DFT results

With r2SCAN meta-GGA, we obtain for K2SnO3(010) (space group Pnma) a surface energy per unit area of 0.47 J/m2.

Calculations on Hg5Tl7 (space group C2/m) with r2SCAN+rVV10 yield a ρ of 12.35 g cm⁻³, an energy above the convex hull of competing phases of 8 meV atom⁻¹, an E_coh of 1.69 eV per atom and an electronic density of states at the Fermi level N(E_F) of 0.46 per eV per atom.

Calculations on the (001) surface of Ta18MoGe11 (space group C2) with r2SCAN meta-GGA yield a surface energy per unit area of 1.78 J/m2.

Calculations on V3Ru4Si (space group R-3m) with r2SCAN meta-GGA yield a ρ of 9.29 g cm⁻³, an energy above the convex hull of competing phases of -3 meV atom⁻¹, an E_coh of 5.97 eV per atom and an electronic density of states at the Fermi level N(E_F) of 0.67 per eV per atom.

Calculations on the (10-11) surface of Mg14ZnAl (space group P-6m2) with r2SCAN meta-GGA yield a surface energy per unit area of 0.71 J/m2.

With r2SCAN+rVV10, we obtain for Tl2CaSe2 (space group R-3m) a net magnetic moment μ of 0.00 μB/atom.

Calculations on Ba7ScW8O32 (space group I-4) with B3LYP (remark: the magnetic order is undecided) yield a net magnetic moment μ of 0.02 μB/atom.

Calculations on ordered Ta0.5Nb0.5 (space group Pm-3m) with r2SCAN meta-GGA yield a ρ of 12.60 g cm⁻³, an energy above the convex hull of competing phases of 11 meV atom⁻¹, an E_coh of 7.19 eV per atom and an electronic density of states at the Fermi level N(E_F) of 1.33 per eV per atom.

With r2SCAN meta-GGA, we obtain for WSi(210) (space group P213) a work function φ of 4.64 eV.

Calculations on the neutral Va_{Ba} defect in BaPt5 (space group P6/mmm) (Ba-rich) with r2SCAN meta-GGA yield a defect formation energy of 5.24 eV.

With the study of adsorption in HSE06+D4 (starting from r2SCAN's structures), we obtain for a (010)-oriented surface of alumotantite (AlTaO4) (slab: large) an energy of adsorption of OH from the D4-corrected HSE06 hybrid functional of 1.63 eV.

With r2SCAN meta-GGA, we obtain for the neutral Va_{Cu} defect in YCu3S3 (space group R-3) a total magnetic moment difference (cell with one vacancy minus perfect cell) of 0.00 μB.

With r2SCAN meta-GGA, we obtain for the (110) surface of Ag2HgSiSe4 (space group I-4) (remark: perhaps lowered by a distortion) a surface energy per unit area of 0.28 J/m2.

With r2SCAN+rVV10, we obtain for ordered Mg0.25Cd0.75Te(102) (space group I-42m) an IP of 5.67 eV.

Calculations on CaNbO4 (space group Imma) with HSE06 hybrid DFT yield a V/N of 12.4 A^3/atom.

Calculations on GdNi3AlB(10-12) (space group P6/mmm) with r2SCAN meta-GGA yield a work function φ of 4.11 eV.